When Cu5In in No. 189 is calculated with r²SCAN, the states at the Fermi level per eV per atom of its element (Cu 3d) is 0.088, the states at the Fermi level per eV per atom of its element (In 5s) is 0.083 and the states at the Fermi level per eV per atom of its element (In 5p) is 0.45.
When YInVCl6 in No. 163 is calculated with r2SCAN+U+rVV10, the formation energy is -1.89 eV/atom.
We ran r²SCAN on Mg14AgSn in No. 123 (remark: metallic, and in good metals electrons carry most of the heat) and found that its bulk over shear modulus is 2.23, its longitudinal sound speed is 5.08 km/s, its transverse sound speed is 2.69 km/s, its mean sound speed is 3.01 km/s, its Debye temperature is 320 K and its minimum lattice thermal conductivity is 0.74 W/(m K).
We ran r²SCAN on HfTi2Ge in Cmcm and found that its elastic constant (C44) is 84.2 GPa, its elastic constant (C55) is 111 GPa and its elastic constant (C66) is 86.5 GPa.
When Pu2TeF4 in No. 166 is calculated with r2SCAN+U, the magnetic moment is 0.00 μB/atom.
When IrAuZn2 in No. 123 is calculated with r²SCAN, the colour CIELAB (L*) is 77, the colour CIELAB (a*) is -1, the colour CIELAB (b*) is 2 and the colour CIELAB (C*) is 2.
We ran HSE on C12H24CaCl2N6O7 in C2 and found that its computed least direct gap is 5.85 eV and its computed band gap with spin-orbit coupling is 5.80 eV.
When Sr3W5N12 in Ia-3d is calculated with r²SCAN, the computed least direct gap with spin-orbit coupling is 1.16 eV.